DFT results

| compound | system | method | remark | WF of the uncoated surface [eV] |
|---|---|---|---|---|
| bare Al(111) | ordered monolayer of the thiol C11H22S (R-SH → RS* + ½ H2, R = undec-10-enyl), 3.63 molecules per nm², 1 per cell | rev-vdW-DF2 | not checked against measurements | 4.27 |
| (0001) face of bare ruthenium | ordered monolayer of the sulfonic acid C6H6O3S (R-SO3H → RSO3* + ½ H2, R = phenyl), 3.97 molecules per nm², 2 per cell | optB88-vdW on rev-vdW-DF2 geometries | not checked against measurements; noisy by about 0.05 eV | 5.32 |
| (111) face of bare iridium | ordered monolayer of the alkyne C12H5F17 (R-C≡CH → RCC* + ½ H2, R = 1H,1H,2H,2H-perfluorodecyl), 2.24 molecules per nm², 1 per cell | r2SCAN+rVV10 on rev-vdW-DF2 geometries | not checked against measurements | 5.64 |
| bare Cu(100) | ordered monolayer of the amine C6H7N (R-NH2 → RNH2*, R = phenyl), 5.26 molecules per nm², 2 per cell | optB88-vdW on rev-vdW-DF2 geometries | not checked against measurements; noisy by about 0.05 eV | 4.83 |
| (111) face of bare nickel | ordered monolayer of the carboxylic acid C7H5F9O2 (R-COOH → RCOO* + ½ H2, R = 1H,1H,2H,2H-perfluorohexyl), 2.4 molecules per nm², 1 per cell | optB88-vdW on rev-vdW-DF2 geometries | not checked against measurements; noisy by about 0.05 eV | 5.38 |
| pristine (110) face of RuO₂ | ordered monolayer of C6H6O (R-OH → RO* + H*, R = phenyl, H* on a surface anion), 2.55 molecules per nm², 1 per cell | r2SCAN+rVV10 on rev-vdW-DF2 geometries | not checked against measurements; r2SCAN+rVV10's magnetism here may be an artefact | 5.61 |
| (110) face of bare tantalum | ordered monolayer of the sulfonic acid C6H6O3S (R-SO3H → RSO3* + ½ H2, R = phenyl), 4.35 molecules per nm², 2 per cell | optB88-vdW on rev-vdW-DF2 geometries | not checked against measurements; noisy by about 0.05 eV | 4.99 |
| (111) face of bare gold | ordered monolayer of the alcohol C10H5F17O (R-OH → RO* + ½ H2, R = 1H,1H,2H,2H-perfluorodecyl), 2.29 molecules per nm², 1 per cell | optB88-vdW on rev-vdW-DF2 geometries | not checked against measurements; noisy by about 0.05 eV; without the herringbone reconstruction | 5.50 |
| bare β-Mo₂N-type tetragonal W₂N(001) | ordered monolayer of the thiol C10H5F17S (R-SH → RS* + ½ H2, R = 1H,1H,2H,2H-perfluorodecyl), 3.64 molecules per nm², 2 per cell | r2SCAN+rVV10 on rev-vdW-DF2 geometries | not checked against measurements | 3.92 |
| bare CoSi2(111), ending in a Si-Co-Si trilayer | ordered monolayer of the phosphonic acid C12H27O3P (R-PO(OH)2 → RPO3H* + ½ H2, R = dodecyl), 4.1 molecules per nm², 2 per cell | BEEF-vdW on rev-vdW-DF2 geometries | not checked against measurements | 5.37 |